- CrNi₅ (No. 65): OFR2 (remark: doubtful: it includes the strain energy of another functional's geometry) formation energy per atom 0.01 eV per atom
- Ba₃Hf₂TiO₉ (No. 164): PBEsol formation energy per atom -3.36 eV per atom
- Sn₄S₂SeTe (No. 12): HSE06 V/N 27.0 Å³/atom
- La₂Ru₂GeSi (No. 99), under an applied pressure of 6 GPa: PBEsol (remark: without LO-TO splitting) top zone-centre optical mode 368 1/cm
- ZnInGaSeS₂Te (No. 1): WC me* 0.15 m₀
- TaPd6In (P4/mmm): r2SCAN+SOC electronic density of states near the Fermi level (within about 0.2 eV) 0.139 states/eV per atom
- PbHg₃SeTe₃ (No. 160): LDA (remark: without LO-TO splitting) top zone-centre optical mode 160 1/cm
- CoPt₂Ni (No. 10): HSE06 V/N 13.7 Å³/atom